First-principles data

* CdI2-type SiS2: HSE06 theoretical least direct gap 2.85 eV
* RbInSiO4 (R-3): r2SCANh theoretical least direct gap 4.31 eV, density 3.80 g/cm³, energy above competing phases 140 meV/atom
* RuPS3 (C2/m, no. 12): HSE06 theoretical least direct gap 1.49 eV, theoretical band gap with spin-orbit coupling 1.38 eV
* GeTcO4 (P2/c): HSE06 theoretical least direct gap 2.90 eV
* CsFeMoO5 (Cmcm, no. 63): HSE06 theoretical least direct gap 2.75 eV
* NaFeO2 (P41212): HSE06 theoretical least direct gap 4.68 eV, density 3.29 g/cm³, energy above competing phases 7 meV/atom; vs expt.: NaFeO2 (phase not stated): density = 4.05 g/cm³
* Li2Mn2GeO5 (Imm2, no. 44): HSE06 theoretical least direct gap 1.59 eV
* Ca2CuTaO6 (P2_1/c, no. 14): HSE06 theoretical least direct gap 2.46 eV
* BeMnAlBO6 (P2_1/c, no. 14): r2SCANh theoretical least direct gap 2.90 eV, density 4.19 g/cm³, energy above competing phases 66 meV/atom
* Cs2NaInBi2 (Ibam, no. 72): HSE06 theoretical least direct gap 0.79 eV, theoretical band gap with spin-orbit coupling 0.12 eV
* BiScSe3 (Fddd, no. 70): r2SCAN+rVV10 theoretical least direct gap 1.56 eV
* AgAlO2 (Pna2_1, no. 33): r2SCAN theoretical least direct gap 1.49 eV